Relaxed structures from a DFT study of the gas-phase protolysis WHCp2F + HF → WCp2F2 + H2

They can include metastable forms and fragments. Learned potentials proposed many of the starting structures.

A free molecule (10 C, 2 F, 10 H and 1 W atoms, singlet), relaxed in ωB97X-D3(BJ):
23
pbc="F F F"
W -0.253 -0.048 -0.368
C -1.343 0.539 1.534
H -1.486 1.556 1.89
C -0.25 -0.351 1.84
H 0.572 -0.125 2.511
C -0.5 -1.636 1.233
H 0.103 -2.537 1.324
C -1.79 -1.539 0.628
H -2.242 -2.3 -0.006
C -2.293 -0.242 0.807
H -3.191 0.148 0.333
C 1.748 0.633 0.339
H 2.096 0.627 1.366
C 1.126 1.753 -0.323
H 0.881 2.721 0.108
C 1.049 1.4 -1.704
H 0.539 1.981 -2.471
C 1.553 0.103 -1.882
H 1.489 -0.468 -2.806
C 1.971 -0.42 -0.621
H 2.473 -1.37 -0.454
F -0.684 -1.355 -1.796
F -1.571 0.93 -1.482

The reactants' complex (10 C, 2 F, 12 H and 1 W atoms, singlet), relaxed in ωB97X-D3(BJ):
25
pbc="F F F"
W -0.154 0.293 -0.006
C -1.97 -0.967 0.838
H -2.845 -1.127 0.21
C -1.766 0.154 1.67
H -2.49 0.942 1.866
C -0.433 0.083 2.205
H -0.008 0.752 2.951
C 0.158 -1.116 1.677
H 1.125 -1.522 1.958
C -0.792 -1.755 0.795
H -0.668 -2.683 0.241
C 1.147 1.959 -0.994
H 0.802 2.981 -1.131
C 1.049 0.922 -1.944
H 0.523 0.998 -2.894
C 1.567 -0.282 -1.398
H 1.644 -1.238 -1.911
C 2.046 0.046 -0.074
H 2.604 -0.623 0.575
C 1.765 1.431 0.191
H 2.059 2.005 1.067
F -1.516 0.208 -1.547
H -0.904 1.796 0.189
F -1.443 -2.09 -2.41
H -1.5 -1.167 -2.123
